DFT results

Compound  Case  Method  Remark  Energy change on moving the solute from a substitutional site in bulk Mo to the segregation site [eV]
Mg at the Σ3 (112)[1-10] symmetric tilt grain boundary of bcc Mo  replacing Mo at the most compressed boundary site, coverage of one solute atom per 0.73 nm²  DFT (r2SCAN)  this method missed its lab check  0.13